Simulation summary

At the AM05 level, Hf-site Ga in HfB₂ [P3̄m1] (1-in-18 replacement) (remark: doubtful: the k-mesh, or the interpolation on it, may be too coarse) shows a N(E) within ~0.4 eV of EF of 0.084 states/eV per atom. At the r²SCAN+D4 level, the (010) surface plane of Al₂Ga₃N₂P₃ [Cm] (5.3 Å slab) shows a conduction band minimum below the vacuum level of 4.45 eV. At the r2SCAN level, Pb-site Sb in Pb₃CuHf₅ [P6₃/mcm] (1-in-12 replacement) shows a ΔE_sub of -1.14 eV. According to HISS, Fr₃As [P6₃/mmc] has a N(E) within ~0.2 eV of EF of 0.428 states/eV per atom. At the PBEsol level, the (100) surface plane of orthorhombic RuB₂ (8.6 Å slab) shows a N(E) within ~0.2 eV of EF of 0.293 states/eV per atom. At the HSE06 level, the (110) surface plane of CoFe₄Zr₅ [P4/mmm] (8.8 Å slab) shows a calculated energy band gap of 0.00 eV. At the PBEsol+DMFT level, the (001) surface of NiSb2 [Pa-3] (9.3 Å film) shows a largest persistent d-electron local moment in the paramagnet of 0.039 Bohr magnetons, a maximum short-time (τ = 0) d-shell moment of 0.967 Bohr magnetons and a quasiparticle mass enhancement of 1.108. According to r2SCAN, Sn-site Ni in SnHgCu₂Te₄ [I4̄2m] (1-in-4 replacement) has a ΔE_sub of 0.78 eV. According to r2SCAN, Zn₃PtPd₃Sc₂ [Cm] has a volume per atom of 15.6 A^3/atom. According to r²SCAN+D3(BJ), a neutral missing As atom (site 1 of 4) in Ga₆InP₃As₄ [P1] (28 atoms per supercell, pure elements as reference) has a defect formation enthalpy ΔHf of 3.77 eV. At the HSE06 level, Mn4Al3GaGe4 [I4mm] shows a N(E) within ~0.4 eV of EF of 0.279 states/eV per atom, a spin polarization near the Fermi level of -13.82 % and a max. atomic spin moment ms of 3.916 Bohr magnetons. At the WC level, Hg substituting for Al (site 1 of 3) in MgLa2Zn3Al4 [C222] (1 in 12) (remark: doubtful: it includes the strain energy of another functional's geometry) shows a ΔE_sub of -0.05 eV.